First-principles data

At the MACE-MPA-0 (machine-learned potential) level, a neutral Y vacancy (VY) (6-fold site) in Y2SSe2 (#187) (biaxially strained by -1% in the (0001) plane (ordered-cell indices), supercell of 35 atoms, chemical potentials of the pure elements) shows an energy of formation of 5.99 eV. According to LDA, a neutral S vacancy (VS) (site 4 of 4) in Mo3TiS8 (#187) (36-site supercell, all Δμ = 0 relative to the elemental phases) (remark: doubtful: it includes the strain energy of another functional's geometry) has an energy of formation of 3.63 eV. According to PBEsol, a neutral Bi vacancy (VBi) (site 2 of 2) in WZrBi2O8 (#5) (24-site supercell, all Δμ = 0 relative to the elemental phases) (remark: doubtful) has an energy of formation of 6.91 eV. At the PET-OMat-S (machine-learned potential) level, a neutral native Ga interstitial (Ga_i) in Ga2Y (#191) (Y-rich limit, 24-atom supercell) shows an energy of formation of 1.98 eV. According to r2SCAN, a neutral Te vacancy (VTe) (site 2 of 3) in a sheet of Sb4S3Te3 (20-site supercell, all Δμ = 0 relative to the elemental phases) (remark: doubtful: it includes the strain energy of another functional's geometry) has an energy of formation of 1.40 eV. According to PET-MAD-S 1.6 (machine-learned potential), a neutral Al vacancy (VAl) in AlGa (#12) (Al-rich limit, 36-atom supercell) has an energy of formation of 0.07 eV. At the LDA level, a neutral S vacancy (VS) (next to 1 Mg, 1 Si and 2 Zn) in Zn2Mg2SiGeS8 (#12) (28-site supercell, all Δμ = 0 relative to the elemental phases) (remark: doubtful: it includes the strain energy of another functional's geometry) shows an energy of formation of 1.25 eV. According to r2SCAN, a neutral native Sb interstitial (Sb_i) in half-Heusler NiScSb (#216) (24-site supercell, all Δμ = 0 relative to the elemental phases) has an energy of formation of 5.90 eV. According to PBE, the neutral N interstitial (N_i) in CuPt7 (#225) (Pt-rich limit, 32-atom supercell) has an energy of formation of 2.53 eV. At the LDA level, a neutral O interstitial in trigonal Te (P3121) (27-atom cell, from the pure elements) (remark: doubtful: it includes the strain energy of another functional's geometry) shows an energy of formation of -1.10 eV. At the MACE-MPA-0+D3(BJ) (machine-learned potential) level, the neutral H interstitial (H_i) in MoWSe4 (#187) (24-site supercell, all Δμ = 0 relative to the elemental phases) shows an energy of formation of 0.55 eV. At the PBE level, a neutral In vacancy (VIn) (site 2 of 2) in GaIn2As3 (#156) (24-site supercell, all Δμ = 0 relative to the elemental phases) (remark: doubtful) shows an energy of formation of 2.92 eV. According to PET-OMAD-S (machine-learned potential), a neutral Br vacancy (VBr) in a sheet of CuCa2O2Br2 (28-site supercell, all Δμ = 0 relative to the elemental phases) has an energy of formation of 2.39 eV. At the vdW-DF-C09 level, a neutral Nb antisite on the W site (NbW) in WNbS4 (#187) (24-site supercell, all Δμ = 0 relative to the elemental phases) (remark: doubtful: it includes the strain energy of another functional's geometry) shows an energy of formation of -0.84 eV. According to MACE-MPA-0 (machine-learned potential), a neutral Ga vacancy (VGa) (site 1 of 4) in AlGa4InSb6 (#156) (36-site supercell, all Δμ = 0 relative to the elemental phases) has an energy of formation of 1.52 eV. According to optB88-vdW, a neutral Se antisite on the Pt site (SePt) in CdI2-type PtSe2 (Pt-rich limit, 27-atom supercell) (remark: doubtful: it includes the strain energy of another functional's geometry) has an energy of formation of 2.37 eV.